DFT results

PrTaO4 in C2/c / DFT (PBE) / formation energy per atom: -3.2 eV atom⁻¹
Mn3Fe2O2F8 in Pbcn, no. 60 / r²SCAN+U / formation energy per atom: -2.6 eV atom⁻¹
Lu2MgO4 in Fd-3m, no. 227 / r²SCANh / volume per atom: 13 Å3/atom
Sc5B6C6 in P-31m, no. 162 / DFT (PBE) / bulk modulus B: 212 GPa
bismuth vanadate in P6_422, no. 181 / DFT (PBE) / total magnetic moment per atom: 0.0 μB/atom
RbCuSb2Se2S2 in Cmcm, no. 63 / r²SCAN+rVV10 / total magnetic moment per atom: 0.0 μB/atom
NbCuAl in Amm2 / DFT (r2SCAN) / total magnetic moment per atom: 0.0 μB/atom
TiCl2F in P4_2/mmc, no. 131 / a learned potential, harmonic, on a structure that the potential relaxed and DFT didn't / MLIP-predicted lowest ω_opt(Γ) (< 0 if imaginary): 39 1/cm / highest Γ-point phonon frequency without LO-TO splitting (machine-learning potential): 588 1/cm / phonon ω_min over cell-doubling q (ML potential, < 0 if imaginary): 26 1/cm / largest imaginary phonon frequency from a machine-learning potential (given as negative, 0 if none): 0 1/cm / maximum phonon frequency (machine-learning potential): 701 1/cm / mean phonon frequency ⟨ω⟩ (MLIP): 233 1/cm
UNi4B in P6/mmm, no. 191 / DFT (r2SCAN) (remark: the magnetic order is undecided) / total magnetic moment per atom: 0.3 μB/atom
LiYB2C6 in P-6m2 / DFT (r2SCAN) / total magnetic moment per atom: 0.0 μB/atom
LuMgPtTl in F-43m / r²SCAN+rVV10 / density: 12.84 g cm⁻³ / cohesive energy: 4.23 eV atom⁻¹ / DOS at the Fermi level: 0.209 per eV per atom
C14 ScRu2 / DFT (PBE) / formation energy per atom: -0.4 eV atom⁻¹
CuSeS in P2_13, no. 198 / DFT (PBE) / formation energy per atom: -0.1 eV atom⁻¹
AuBrF in I-42d, no. 122 / rev-vdW-DF2 / formation energy per atom: -0.5 eV atom⁻¹
Ba2OICl in Ima2, no. 46 / r²SCAN+rVV10 / volume per atom: 32 Å3/atom
LuHfN2Br in R-3m, no. 166 / r²SCAN+rVV10 / volume per atom: 18 Å3/atom